amorphous In-Zn oxide (In:Zn = 1:5), O atom (of a hydroxyl; neighbours Zn at 1.99 Å (which has 4 O), Zn at 2.15 Å (4 O), Zn at 2.18 Å (5 O); H at 0.997 Å; 1.0 Å from the defect) at interstitial H (charge +1; as a hydroxyl; nearest metals Zn at 2.2 Å, Zn at 2.4 Å, Zn at 2.6 Å, Zn at 2.7 Å and In at 2.8 Å), 1 eV broadening, energy scale calibrated to ZnO's measured peak by LAK with a full core hole on r2SCAN geometries (remark: such values missed their lab check; a learned potential made the glass) → rising-edge energy at 0.25 Mb in the O K-edge absorption spectrum 533.66 eV, centroid energy of the O K-edge absorption spectrum between 528 and 548 eV 539.29 eV, O K-edge XAS peak position (1st of 2 peaks) 537.0 eV, hν at the 2nd of 2 O K-edge absorption maxima 539.6 eV
indium gallium oxide (amorphous, 3 In per 1 Ga), O atom (neighbours Ga at 1.83 Å (which has 5 O), Ga at 1.99 Å (6 O), In at 2.14 Å (5 O), In at 2.36 Å (5 O); 2.85 Å from the defect) at an O vacancy (charge 0; the missing O was bonded to 4 In; nearest metals In at 1.7 Å, In at 2.3 Å, In at 2.6 Å, In at 2.7 Å and Ga at 2.9 Å), 1 eV broadening, energy scale calibrated to ZnO's measured peak by LAK with a full core hole on r2SCAN geometries (remark: such values missed their lab check; a learned potential made the glass; it may ionize in a larger cell) → rising-edge energy at 0.25 Mb in the O K-edge absorption spectrum 532.19 eV, centroid energy of the O K-edge absorption spectrum between 528 and 548 eV 538.73 eV, O K-edge XAS peak position (1st of 3 peaks) 534.7 eV, hν at the 2nd of 3 O K-edge absorption maxima 537.1 eV, O K-edge XANES peak position (peak 3 of 3) 541.6 eV
amorphous In-Ga-Zn oxide (In:Ga:Zn = 2:3:1), O atom (neighbours In at 2.08 Å (which has 6 O), In at 2.16 Å (6 O), In at 2.18 Å (6 O)), defect-free, quenched sample 1, 1 eV broadening, energy scale calibrated to ZnO's measured peak by r2SCAN with a full core hole (remark: such values missed their lab check; a learned potential made the glass) → rising-edge energy at 0.25 Mb in the O K-edge absorption spectrum 531.12 eV, centroid energy of the O K-edge absorption spectrum between 528 and 548 eV 537.86 eV, O K-edge XAS peak position (1st of 2 peaks) 532.6 eV, hν at the 2nd of 2 O K-edge absorption maxima 536.9 eV
gallium zinc oxide (amorphous, 2 Ga per 1 Zn), O atom (neighbours Ga at 1.82 Å (which has 4 O), Zn at 1.88 Å (4 O), Zn at 1.97 Å (4 O)), defect-free, quenched sample 1, 1 eV broadening, energy scale calibrated to ZnO's measured peak by r2SCAN with half a core hole (remark: such values missed their lab check; a learned potential made the glass) → rising-edge energy at 0.25 Mb in the O K-edge absorption spectrum 532.01 eV, centroid energy of the O K-edge absorption spectrum between 528 and 548 eV 539.22 eV, O K-edge XAS peak position (1st of 3 peaks) 535.2 eV, hν at the 2nd of 3 O K-edge absorption maxima 539.3 eV, O K-edge XANES peak position (peak 3 of 3) 542.6 eV
amorphous In-Ga-Zn oxide (In:Ga:Zn = 1:4:1), O atom (neighbours Ga at 1.83 Å (which has 4 O), Ga at 1.92 Å (5 O), In at 2.12 Å (6 O); 3.65 Å from the defect) at an O vacancy (charge 0; the missing O was bonded to 1 In and 2 Ga; nearest metals In at 1.2 Å, Ga at 1.6 Å, Ga at 3.2 Å, Ga at 3.3 Å and Ga at 3.4 Å), 1 eV broadening, energy scale calibrated to ZnO's measured peak by LAK with a full core hole on r2SCAN geometries (remark: such values missed their lab check; a learned potential made the glass; includes a lasting rearrangement of the glass) → rising-edge energy at 0.25 Mb in the O K-edge absorption spectrum 531.90 eV, centroid energy of the O K-edge absorption spectrum between 528 and 548 eV 538.97 eV, O K-edge XAS peak position (1st of 2 peaks) 533.9 eV, hν at the 2nd of 2 O K-edge absorption maxima 540.9 eV
amorphous oxide with a metal composition of In:Ga:Zn = 3:1:1, O atom (neighbours Ga at 1.87 Å (which has 4 O), In at 2.18 Å (5 O), In at 2.26 Å (3 O), In at 2.34 Å (6 O); 2.45 Å from the defect) at an O vacancy (charge 0; the missing O was bonded to 2 In and 1 Ga; nearest metals In at 1.4 Å, Ga at 1.8 Å, In at 2.9 Å, In at 3.3 Å and Zn at 3.5 Å), 1 eV broadening, energy scale calibrated to ZnO's measured peak by r2SCAN with half a core hole (remark: such values missed their lab check; a learned potential made the glass; includes a lasting rearrangement of the glass) → rising-edge energy at 0.25 Mb in the O K-edge absorption spectrum 531.35 eV, centroid energy of the O K-edge absorption spectrum between 528 and 548 eV 538.74 eV, O K-edge XAS peak position (1st of 5 peaks) 534.2 eV, hν at the 2nd of 5 O K-edge absorption maxima 536.6 eV, O K-edge XANES peak position (peak 3 of 5) 539.0 eV, O K-edge XAS peak position (4th of 5 peaks) 542.3 eV
a-InGaZnO4 (cooling rate 270 K/ps), O atom (of a hydroxyl; neighbours Ga at 2.06 Å (which has 5 O), Zn at 2.14 Å (5 O), In at 2.17 Å (6 O); H at 0.964 Å; 0.96 Å from the defect) at interstitial H (charge +1; as a hydroxyl; nearest metals Ga at 2.3 Å, In at 2.5 Å, Ga at 2.5 Å, Zn at 2.6 Å and Ga at 2.7 Å), 1 eV broadening, energy scale calibrated to ZnO's measured peak by r2SCAN with half a core hole (remark: such values missed their lab check; a learned potential made the glass) → rising-edge energy at 0.25 Mb in the O K-edge absorption spectrum 534.02 eV, centroid energy of the O K-edge absorption spectrum between 528 and 548 eV 540.35 eV, O K-edge XAS peak position (1st of 3 peaks) 536.3 eV, hν at the 2nd of 3 O K-edge absorption maxima 540.9 eV, O K-edge XANES peak position (peak 3 of 3) 544.5 eV
indium gallium oxide (amorphous, 1 In per 2 Ga), O atom (neighbours Ga at 1.82 Å (which has 5 O), In at 2.10 Å (5 O), In at 2.21 Å (5 O)), defect-free, quenched sample 8, 1 eV broadening, energy scale calibrated to ZnO's measured peak by r2SCAN with a full core hole (remark: such values missed their lab check; a learned potential made the glass) → rising-edge energy at 0.25 Mb in the O K-edge absorption spectrum 532.08 eV, centroid energy of the O K-edge absorption spectrum between 528 and 548 eV 538.19 eV, O K-edge XAS peak position (1st of 4 peaks) 533.6 eV, hν at the 2nd of 4 O K-edge absorption maxima 535.9 eV, O K-edge XANES peak position (peak 3 of 4) 538.4 eV, O K-edge XAS peak position (4th of 4 peaks) 545.9 eV
amorphous In-Zn oxide (In:Zn = 1:3), O atom (of those within 4 Å) whose 1s level changes most at an O vacancy (charge +2) by r2SCAN with a full core hole (remark: such values missed their lab check; a learned potential made the glass; some sites include a lasting rearrangement of the glass) → mean O K-edge absorption onset over 34 sites (cross-section threshold 0.25 Mb, 1 eV broadening, calibrated to the measured ZnO peak) 531.58 eV, O K-edge onset (σ = 0.25 Mb, 1 eV broadening, calibrated to expt. ZnO peak, min. of 34 sites) 530.90 eV, 34-site maximum of the O K-shell photoabsorption threshold Eth (0.25 Mb crossing, 1 eV smearing, calibrated to the experimental ZnO peak position) 532.10 eV, SD (1σ) of the O K-edge XANES onset energy over 34 sites 0.28 eV, average O K-edge NEXAFS onset energy (8 sites each bonded to 2 In and 2 Zn, 0.25 Mb cross-section criterion, 1 eV broadening, aligned using the experimental ZnO peak) 531.53 eV, average O K-edge NEXAFS onset energy (14 sites each bonded to 1 In and 3 Zn, 0.25 Mb cross-section criterion, 1 eV broadening, aligned using the experimental ZnO peak) 531.75 eV
amorphous oxide with a metal composition of In:Ga:Zn = 3:2:1, O atom (neighbours Ga at 1.94 Å (which has 4 O), In at 2.13 Å (5 O), In at 2.17 Å (4 O), In at 2.24 Å (6 O)), defect-free, quenched sample 2, 1 eV broadening, energy scale calibrated to ZnO's measured peak by LAK with a full core hole on r2SCAN geometries (remark: such values missed their lab check; a learned potential made the glass) → rising-edge energy at 0.25 Mb in the O K-edge absorption spectrum 532.30 eV, centroid energy of the O K-edge absorption spectrum between 528 and 548 eV 538.33 eV, O K-edge XAS peak position (1st of 3 peaks) 533.7 eV, hν at the 2nd of 3 O K-edge absorption maxima 537.6 eV, O K-edge XANES peak position (peak 3 of 3) 544.7 eV
amorphous oxide with a metal composition of In:Ga:Zn = 1:1:2, O atom (of a hydroxyl; neighbours Zn at 1.97 Å (which has 4 O), Zn at 2.00 Å (4 O), Zn at 2.38 Å (4 O); H at 0.982 Å; 0.98 Å from the defect) at interstitial H (charge +1; as a hydroxyl; nearest metals Zn at 2.3 Å, Zn at 2.4 Å, Ga at 2.8 Å, Zn at 3.1 Å and Ga at 3.2 Å), 1 eV broadening, energy scale calibrated to ZnO's measured peak by LAK with a full core hole on r2SCAN geometries (remark: such values missed their lab check; a learned potential made the glass) → rising-edge energy at 0.25 Mb in the O K-edge absorption spectrum 533.18 eV, centroid energy of the O K-edge absorption spectrum between 528 and 548 eV 539.52 eV, O K-edge XAS peak position (1st of 2 peaks) 536.8 eV, hν at the 2nd of 2 O K-edge absorption maxima 541.2 eV
amorphous In-Ga-Zn oxide (In:Ga:Zn = 1:2:1), O atom (neighbours Ga at 1.86 Å (which has 4 O), Ga at 1.88 Å (4 O), Zn at 2.08 Å (4 O)), defect-free, quenched sample 5, rearranged to a lower form, 1 eV broadening, energy scale calibrated to ZnO's measured peak by r2SCAN with a full core hole (remark: such values missed their lab check; a learned potential made the glass) → rising-edge energy at 0.25 Mb in the O K-edge absorption spectrum 532.27 eV, centroid energy of the O K-edge absorption spectrum between 528 and 548 eV 538.48 eV, O K-edge XAS peak position (1st of 3 peaks) 534.7 eV, hν at the 2nd of 3 O K-edge absorption maxima 538.4 eV, O K-edge XANES peak position (peak 3 of 3) 545.5 eV
indium gallium oxide (amorphous, 1 In per 5 Ga), O atom (neighbours Ga at 1.84 Å (which has 4 O), Ga at 1.85 Å (4 O), In at 2.19 Å (6 O)), defect-free, quenched sample 8, 1 eV broadening, energy scale calibrated to ZnO's measured peak by r2SCAN with half a core hole (remark: such values missed their lab check; a learned potential made the glass) → rising-edge energy at 0.25 Mb in the O K-edge absorption spectrum 532.78 eV, centroid energy of the O K-edge absorption spectrum between 528 and 548 eV 539.09 eV, O K-edge XAS peak position (1st of 2 peaks) 534.6 eV, hν at the 2nd of 2 O K-edge absorption maxima 538.2 eV
amorphous oxide with a metal composition of In:Ga:Zn = 3:1:2, O atom (neighbours Ga at 1.87 Å (which has 4 O), Zn at 2.19 Å (4 O), In at 2.31 Å (5 O), In at 2.35 Å (5 O); 2.79 Å from the defect) at an O vacancy (charge +2; the missing O was bonded to 3 In and 1 Zn; nearest metals In at 2.4 Å, In at 2.4 Å, In at 2.4 Å, Zn at 2.9 Å and In at 3.2 Å), 1 eV broadening, energy scale calibrated to ZnO's measured peak by r2SCAN with a full core hole (remark: such values missed their lab check; a learned potential made the glass) → rising-edge energy at 0.25 Mb in the O K-edge absorption spectrum 531.46 eV, centroid energy of the O K-edge absorption spectrum between 528 and 548 eV 538.46 eV, O K-edge XAS peak position (1st of 3 peaks) 533.6 eV, hν at the 2nd of 3 O K-edge absorption maxima 540.4 eV, O K-edge XANES peak position (peak 3 of 3) 545.9 eV
amorphous In-Zn oxide (In:Zn = 1:1), O atom (neighbours Zn at 2.04 Å (which has 4 O), Zn at 2.05 Å (4 O), Zn at 2.07 Å (4 O), In at 2.07 Å (4 O); 2.31 Å from the defect) at an O vacancy (charge +2; the missing O was bonded to 2 In and 2 Zn; nearest metals In at 2.1 Å, In at 2.2 Å, Zn at 2.4 Å, Zn at 2.7 Å and Zn at 3.3 Å), 1 eV broadening, energy scale calibrated to ZnO's measured peak by LAK with a full core hole on r2SCAN geometries (remark: such values missed their lab check; a learned potential made the glass) → rising-edge energy at 0.25 Mb in the O K-edge absorption spectrum 530.62 eV, centroid energy of the O K-edge absorption spectrum between 528 and 548 eV 538.28 eV, O K-edge XAS peak position (1st of 3 peaks) 535.5 eV, hν at the 2nd of 3 O K-edge absorption maxima 538.7 eV, O K-edge XANES peak position (peak 3 of 3) 544.1 eV
indium zinc oxide (amorphous, 1 In per 2 Zn), O atom (neighbours In at 2.04 Å (which has 5 O), Zn at 2.07 Å (5 O), In at 2.09 Å (6 O)), defect-free, quenched sample 1, 1 eV broadening, energy scale calibrated to ZnO's measured peak by r2SCAN with half a core hole (remark: such values missed their lab check; a learned potential made the glass) → rising-edge energy at 0.25 Mb in the O K-edge absorption spectrum 530.84 eV, centroid energy of the O K-edge absorption spectrum between 528 and 548 eV 538.36 eV, O K-edge XAS peak position (1st of 4 peaks) 532.9 eV, hν at the 2nd of 4 O K-edge absorption maxima 536.0 eV, O K-edge XANES peak position (peak 3 of 4) 537.4 eV, O K-edge XAS peak position (4th of 4 peaks) 541.5 eV
amorphous In-Ga oxide (In:Ga = 1:1), O atom (neighbours Ga at 1.82 Å (which has 4 O), Ga at 1.86 Å (4 O), In at 2.15 Å (6 O)), defect-free, quenched sample 5, 1 eV broadening, energy scale calibrated to ZnO's measured peak by r2SCAN with a full core hole (remark: such values missed their lab check; a learned potential made the glass) → rising-edge energy at 0.25 Mb in the O K-edge absorption spectrum 532.46 eV, centroid energy of the O K-edge absorption spectrum between 528 and 548 eV 538.82 eV, O K-edge XAS peak position (1st of 3 peaks) 534.3 eV, hν at the 2nd of 3 O K-edge absorption maxima 536.2 eV, O K-edge XANES peak position (peak 3 of 3) 539.1 eV
gallium zinc oxide (amorphous, 1 Ga per 2 Zn), O atom (of a hydroxyl; neighbours Ga at 1.88 Å (which has 4 O), Zn at 1.99 Å (4 O); H at 0.989 Å; 0.99 Å from the defect) at interstitial H (charge +1; as a hydroxyl; nearest metals Ga at 2.4 Å, Zn at 2.4 Å, Zn at 2.4 Å, Zn at 2.7 Å and Zn at 2.9 Å), 1 eV broadening, energy scale calibrated to ZnO's measured peak by r2SCAN with half a core hole (remark: such values missed their lab check; a learned potential made the glass; includes a lasting rearrangement of the glass) → rising-edge energy at 0.25 Mb in the O K-edge absorption spectrum 533.99 eV, centroid energy of the O K-edge absorption spectrum between 528 and 548 eV 540.49 eV, O K-edge XAS peak position (1st of 3 peaks) 535.8 eV, hν at the 2nd of 3 O K-edge absorption maxima 539.1 eV, O K-edge XANES peak position (peak 3 of 3) 540.4 eV
amorphous In-Zn oxide (In:Zn = 5:1), O atom (neighbours In at 2.08 Å (which has 5 O), In at 2.12 Å (5 O), In at 2.24 Å (6 O), In at 2.27 Å (6 O); 3.43 Å from the defect) at an O vacancy (charge +2; the missing O was bonded to 4 In; nearest metals In at 2.3 Å, In at 2.5 Å, In at 2.6 Å, In at 2.7 Å and Zn at 3.2 Å), 1 eV broadening, energy scale calibrated to ZnO's measured peak by r2SCAN with half a core hole (remark: such values missed their lab check; a learned potential made the glass) → rising-edge energy at 0.25 Mb in the O K-edge absorption spectrum 531.12 eV, centroid energy of the O K-edge absorption spectrum between 528 and 548 eV 538.44 eV, O K-edge XAS peak position (1st of 3 peaks) 533.2 eV, hν at the 2nd of 3 O K-edge absorption maxima 538.6 eV, O K-edge XANES peak position (peak 3 of 3) 540.9 eV
amorphous oxide with a metal composition of In:Ga:Zn = 1:1:4, O atom (neighbours Zn at 1.88 Å (which has 3 O), Zn at 1.99 Å (4 O), In at 2.22 Å (5 O), In at 2.39 Å (6 O); 2.98 Å from the defect) at an O vacancy (charge +2; the missing O was bonded to 1 Ga and 2 Zn; nearest metals Zn at 2.1 Å, Zn at 2.3 Å, Ga at 2.9 Å, Zn at 3.1 Å and Zn at 3.2 Å), 1 eV broadening, energy scale calibrated to ZnO's measured peak by r2SCAN with half a core hole (remark: such values missed their lab check; a learned potential made the glass) → rising-edge energy at 0.25 Mb in the O K-edge absorption spectrum 531.56 eV, centroid energy of the O K-edge absorption spectrum between 528 and 548 eV 538.26 eV, O K-edge XAS peak position (1st of 3 peaks) 533.6 eV, hν at the 2nd of 3 O K-edge absorption maxima 537.5 eV, O K-edge XANES peak position (peak 3 of 3) 544.6 eV
gallium zinc oxide (amorphous, 1 Ga per 1 Zn), O atom (neighbours Ga at 1.83 Å (which has 4 O), Ga at 1.85 Å (4 O), Zn at 2.05 Å (4 O)), defect-free, quenched sample 3, 1 eV broadening, energy scale calibrated to ZnO's measured peak by LAK with a full core hole on r2SCAN geometries (remark: such values missed their lab check; a learned potential made the glass) → rising-edge energy at 0.25 Mb in the O K-edge absorption spectrum 532.63 eV, centroid energy of the O K-edge absorption spectrum between 528 and 548 eV 538.68 eV, photon energy at the only peak of the oxygen K-edge X-ray absorption spectrum 535.2 eV
amorphous Ga2O3, O atom (neighbours Ga at 1.90 Å (which has 5 O), Ga at 1.90 Å (5 O), Ga at 1.95 Å (6 O)), defect-free, quenched sample 8, 1 eV broadening, energy scale calibrated to ZnO's measured peak by r2SCAN with half a core hole (remark: such values missed their lab check; a learned potential made the glass) → rising-edge energy at 0.25 Mb in the O K-edge absorption spectrum 532.47 eV, centroid energy of the O K-edge absorption spectrum between 528 and 548 eV 539.65 eV, O K-edge XAS peak position (1st of 3 peaks) 534.7 eV, hν at the 2nd of 3 O K-edge absorption maxima 541.7 eV, O K-edge XANES peak position (peak 3 of 3) 544.6 eV
amorphous In2O3, O atom (of a hydroxyl; neighbours In at 2.22 Å (which has 5 O), In at 2.30 Å (6 O), In at 2.38 Å (6 O); H at 0.980 Å; 0.98 Å from the defect) at interstitial H (charge +1; as a hydroxyl; nearest metals In at 2.4 Å, In at 2.6 Å, In at 2.7 Å, In at 2.9 Å and In at 3.0 Å), 1 eV broadening, energy scale calibrated to ZnO's measured peak by r2SCAN with half a core hole (remark: such values missed their lab check; a learned potential made the glass) → rising-edge energy at 0.25 Mb in the O K-edge absorption spectrum 532.91 eV, centroid energy of the O K-edge absorption spectrum between 528 and 548 eV 539.76 eV, O K-edge XAS peak position (1st of 2 peaks) 535.0 eV, hν at the 2nd of 2 O K-edge absorption maxima 538.5 eV
indium gallium oxide (amorphous, 2 In per 1 Ga), O atom (neighbours Ga at 1.80 Å (which has 4 O), Ga at 1.81 Å (4 O); 1.99 Å from the defect) at an O vacancy (charge 0; the missing O was bonded to 2 In and 1 Ga; nearest metals In at 1.7 Å, In at 1.7 Å, Ga at 2.6 Å, Ga at 3.1 Å and Ga at 3.3 Å), 1 eV broadening, energy scale calibrated to ZnO's measured peak by r2SCAN with half a core hole (remark: such values missed their lab check; a learned potential made the glass; it may ionize in a larger cell) → rising-edge energy at 0.25 Mb in the O K-edge absorption spectrum 531.85 eV, centroid energy of the O K-edge absorption spectrum between 528 and 548 eV 538.87 eV, O K-edge XAS peak position (1st of 3 peaks) 534.7 eV, hν at the 2nd of 3 O K-edge absorption maxima 537.3 eV, O K-edge XANES peak position (peak 3 of 3) 544.5 eV